Computed values

Calculations on the reaction AlH2(N(CH3)2)* → AlH2* + N(CH3)2* on Al/Cu-terminated η2-CuAl(001) (axes b < c < a) with rev-vdW-DF2 (remark: this method puts whole depositions too far uphill) yield a reaction energy relative to isolated adsorbed species, without coadsorbate interactions of 0.45 eV.

With r²SCAN, we obtain for the silicon–nitrogen complex (Si_Y–N_O) in cubic Y2O3 (Ia-3) (charge -2, C1 symmetry, atom: the defect's N, with 1 Si, 3 Y and 1 O as neighbours) a highest local vibrational mode (LVM) frequency with only this atom allowed to move of 755 cm^-1, an Einstein wavenumber along the intermediate principal axis (all other atoms fixed) of 426 cm^-1 and an Einstein-oscillator wavenumber ν̃_E for one atom vibrating along its axis of smallest force constant in an otherwise rigid lattice of 396 cm^-1.

With HSE06 (relaxed in HSE06), we obtain for interstitial O2 in amorphous Ga-Zn-O (Ga:Zn = 2:1) (relative to O2 gas with EF at the conduction band minimum, for a void-adjacent site whose q = 0 configuration is triplet O2 with neither O metal-bound) (remark: a learned potential made the glass; not checked against measurements, and a related check on crystals missed; without dispersion; one site in one model) a defect formation energy, q = 0 of 0.49 eV and a defect formation energy, q = -1 of 0.06 eV.

Calculations on one impact of a neutral 75 eV Ar atom on clean W(110) (θi = 0° from the normal, aim point 0.1 Å off the center of the widest top-layer gap, impact parameter b = 1.57 Å (top W) and 1.73 Å (top W), T_slab = 0 K, depth = 0 at the topmost host atom, positive downward) with r2SCAN molecular dynamics (remark: one trajectory, not a mean) yield an instantaneous separation r between the projectile and its nearest neighbour at 22.2 fs of 1.66 angstrom, an instantaneous separation r between the projectile and its nearest neighbour at 26.7 fs of 1.68 angstrom, an instantaneous separation r between the projectile and its nearest neighbour at 31.5 fs of 1.32 angstrom, an instantaneous separation r between the projectile and its nearest neighbour at 74.8 fs of 2.36 angstrom, an instantaneous separation r between the projectile and its nearest neighbour at 183.5 fs of 2.67 angstrom and an instantaneous separation r between the projectile and its nearest neighbour at 248.4 fs of 2.60 angstrom.

Calculations on the reaction N2H4* → 2 NH2* on Rh(111) precovered with 1.3 hfac per nm² (1.57 nm² cell, hfac: hexafluoroacetylacetonate) with optB88-vdW//rev-vdW-DF2 (remark: not checked against measurements) yield a reaction energy relative to isolated adsorbed species, without coadsorbate interactions of -1.16 eV.

With LDA, we obtain for O-deficient orthorhombic Pca2_1 ZrO2 with uncompensated vacancies on 3.12% of the O sites ((001) film at 0% biaxial strain, Zr32O62 cell, lowest unconstrained path found for polarization reversal in 32 formula units) (remark: not checked against measurements; a path that begins at a vacancy wasn't tried) a ΔEsw (switching barrier) of 34.4 meV per formula unit.

Calculations on argon at an interstitial site (Ar_i) in IrO2 (P42/mnm) (at 1 bar Ar, assuming no compound formation) with RPBE on rescaled r2SCAN geometries (remark: not checked against measurements) yield a log10 of the argon solubility (atoms per host atom) at 100 °C of -134.5, a log10 of the argon solubility (atoms per host atom) at 400 °C of -77.8 and a log10 of the argon solubility (atoms per host atom) at 800 °C of -51.6.

With PBEsol on rescaled r2SCAN geometries, we obtain for a free-standing 0.47 nm thick (110) film of TaC (Fm-3m) (3 atomic layers, 300 K, current along [001]) (remark: not checked against measurements) a ballistic conductance per unit width G/W of 3.88 G₀/nm, a ballistic conductance per unit area of 0.639 ×10¹⁵ S/m², a ratio of ballistic conductance per cross-sectional area to that of the bulk of 0.672, a ratio of electrical conductivity to that of the bulk for a common constant relaxation time of 0.266 and a majority-spin fraction of the ballistic conductance of 48 %.

With HSE, we obtain for iron hopping between interstitial positions in alpha-GaN (path: the lowest for long-range travel within one plane, charge +1) (remark: a rival form or path lies close; the supercell may bias an open shell's anisotropy; a loosely converged saddle; not checked against measurements) a lowest principal value of the migration dipole tensor, P_saddle − ⟨P_ground⟩ with the ground state averaged over its orientations (positive when it dilates the lattice) of -3.0 eV, a ΔP2 (ΔP1 ≤ ΔP2 ≤ ΔP3), principal values of the saddle-point elastic dipole minus the orientation-averaged ground-state dipole, positive = expansive of 2.4 eV and a highest principal value of the activation elastic dipole tensor (saddle point minus orientation-averaged ground state, positive for expansion) of 8.6 eV.

Calculations on the gas-phase dissociation ScCl3(PMe3) → ScCl2(PMe3) + Cl with B2GP-PLYP-D3(BJ)//ωB97X-D3(BJ) (remark: not checked against measurements) yield a bond dissociation energy at 0 K of 5.58 eV.

Calculations on a C atom (in C8H20N2Si; bonded to 3 H and C; C-C 1.52 Å) of reacted SiH2(NHtBu)2 (split into C8H20N2Si (on O and Ru) and 2 × H (on Ru)) on (2×2)-O_hcp/Ru(0001) at θ_O = 0.25 (coverage 0.57 × 10¹⁴ cm⁻²) with RPBE ΔSCF on r2SCAN+rVV10 geometries (remark: its lab check passed, but had no case like this; other products may be lower) yield a C 1s BE (vs. EF, one-point calibration to experiment) of 284.32 eV.

Calculations on the fluorine–vacancy complex (F_i–V_In) in c-In2O3 (at the In site with 6 O neighbors (average distance 2.19 Å), spin moment 2 μB in the 0 charge state and 1 μB in the -1 charge state) with HISS (remark: the same atoms are lower as another defect; one charge is never the lowest (negative U)) yield an offset ΔQ of the potential energy curve minima for charge states 0 and -1 of 3.81 amu^½ Å and a max. atomic displacement, 0/-1 of 0.42 angstrom.

With optB88-vdW//rev-vdW-DF2, we obtain for CH2OH on the (211) surface of iridium precovered with 12.8 fluorine atoms per nm² (cell cross-section 1.09 nm^2) (remark: the same calculation in rev-vdW-DF2 missed its lab check on clean surfaces) a formation energy w.r.t. CH4(g) + H2O(g) + H2(g) of 0.02 eV.

With r2SCAN+rVV10, we obtain for a C atom (in C8H21N2Si; bonded to 3 H and C; one of 6 alike) of reacted SiH2(NHtBu)2 (split into C8H21N2Si (on Si) and H (on Si)) on clean Si(100)-p(2×2) with buckled dimers (coverage 0.42 × 10¹⁴ cm⁻²) (remark: other products may be lower) a min. C-H bond distance of 1.09 angstrom, a largest bonded C–H distance of 1.10 angstrom, a bonded C–C distance of 1.53 angstrom and a height above the topmost non-hydrogen atom of the adsorbate-free surface of 2.6 angstrom.

With HISS, we obtain for an O vacancy in the interfacial region of orthorhombic Hf0.5Zr0.5O2(100) on amorphous Al2O3 (2.1 Å from interface 2 on the o-Hf0.5Zr0.5O2 side, site with 1 Hf and 2 Zr neighbours) (remark: one site in one model; the same calculation in HSE06 missed its lab check) a U_eff (q = +1) of 0.38 eV, a U_eff (q = 0) of 1.33 eV and a U_eff (q = -1) of -0.11 eV.

With ωB97M-V/SMD//B3LYP-D4, we obtain for the second TS in the Si-O bond-breaking reaction of the SiO2 model cluster Si(OSiH3)(OH)2-OSiH3 with HF2⁻(aq) (6 further explicit waters, etchant at 1 mol/L, associative path; at this point: H transfer) a bond order (Wiberg) of the Si–O linkage to the departing fragment of 0.42, an IAO partial charge of the central Si of 1.91 e and a q_IAO(leaving O) of -0.92 e.

With binary-encounter-Bethe (BEB) theory on Hartree-Fock orbitals with an ωB97M-V threshold, we obtain for gaseous TiCpF2 (name: (cyclopentadienyl)difluorotitanium) (remark: not checked against measurements) an electron-impact TICS at 8 eV of 0.000967 Å², an electron-impact TICS at 10 eV of 0.129 Å², an electron-impact TICS at 12 eV of 0.769 Å², an electron-impact TICS at 15 eV of 1.65 Å² and an electron-impact TICS at 20 eV of 4.23 Å².

Calculations on the indium–carbon complex (In_Hf–C_O) in monoclinic HfO2 (P21/c) (charge 0, spin 1/2, on the O site with 3 Hf at a mean 2.08 Å, about C1 symmetry, nucleus: O with 3 Hf at 2.13 to 2.18 Å and 1 In at 2.42 Å, 2.87 Å from the atom with the most spin) with HSE yield a Fermi contact hyperfine coupling a_iso of ¹⁷O of -5.37 MHz, an anisotropic ¹⁷O hyperfine coupling constant b (A∥ = a + 2b) of -2.69 MHz, a spin density integrated over the atom's Voronoi cell of 0.018 electrons, a s-orbital spin population in the atom's PAW sphere of 0.001 electrons and a Np↑ − Np↓ in the atom's PAW sphere of 0.011 electrons.

With r²SCAN, we obtain for the silicon–scandium complex (Si_Hf–Sc_Hf) in ordered Hf0.5Zr0.5O2 (Pc) (polar orthorhombic phase, Hf and Zr in alternate (001) planes, charge -1, atom: Sc with 6 O at 2.06 to 2.23 Å, part of the defect) a Sc Bader charge q (ground state) of 2.10 e.

Calculations on the vacancy–silicon complex (V_N–Si_Al) in 2H-AlN (charge +1, spin 1/2, about Cs symmetry, nucleus: N with 1 Si at 1.79 Å and 3 Al at 1.92 to 1.95 Å, 1.79 Å from the atom with the most spin, mean of 2 alike) with PBEsol on HSE06 geometries yield a ¹⁴N isotropic hyperfine coupling constant of 12.8 MHz, a ¹⁴N dipolar HFCC A_dip (A∥ = A_iso + 2A_dip) of 2.00 MHz, a ¹⁴N nuclear quadrupole coupling constant of 0.97 MHz and a spin density integrated over the atom's Voronoi cell of 0.041 electrons.

Calculations on Ti(CH3CH(CH3)O)4 adsorbed on Si-terminated C54-TiSi2(111) precovered with 2.8 CH3CH(CH3)O per nm² (cell cross-section 1.82 nm^2) with r2SCAN+rVV10//rev-vdW-DF2 (remark: the same calculation in rev-vdW-DF2 missed its lab check on clean surfaces; the surface itself rearranges; the search may have missed a lower arrangement of the layer; the clean surface was searched harder than the layer; it binds differently on the clean surface) yield a ΔΔE_ads vs. clean surface (positive = weaker binding) of 1.03 eV.

Calculations on Mo/Al(111) (single adatom, 3% biaxial compression) with r2SCAN+rVV10 (remark: this method missed its lab check on metal adatoms; functionals disagree on its spin; one such structure, met by chance) yield an adsorption energy referenced to the free atom, for the incorporated or reconstructed state of -5.591 eV.

With ωB97X-D3(BJ), we obtain for the reactant adduct of the vapor-phase abstraction step MoO2F2 + SiCl3 → MoO2F + SiCl3F (S = 1/2) a S − S(separated reactants) at 298 K and 1 bar of -157.9 J/(mol K), a Mo–Si bond length (additional bond between the reactants) of 2.81 angstrom, a Mayer bond order (MBO) of the additional Mo–Si bond linking the reactants of 0.41, a Hirshfeld group charge Q of the atoms originating from the first reactant of -0.16 e and an α minus β electron population on the first reactant's atoms of 0.41.

Calculations on a titanium vacancy (V_Ti) in anatase (TiO2) (net spin moment: 1 μB for charge -1, 0 μB for charge -2, metastable defect configuration for charge -1) with HSE06 + one-dimensional multiphonon theory (remark: one charge is never the lowest (negative U); the carrier changes its orbital on the way; the host also self-traps holes; from an extrapolated curve; near or past the s-wave limit, so it only shows fast capture; such values missed their lab check badly, and real capture can be far faster) yield a direct multiphonon hole capture cross-section at 300 K, charge state -2 of 1.2e-13 cm², a direct multiphonon hole capture cross-section at 150 K, charge state -2 of 2.6e-13 cm², a direct multiphonon hole capture cross-section at 450 K, charge state -2 of 7.7e-14 cm², a hole capture coefficient Cp at 300 K by direct multiphonon capture, initial charge state -2 of 1.2e-06 cm³/s and a local Arrhenius activation energy of the cross-section for capturing a hole at charge -2, near 300 K of -0.03 eV.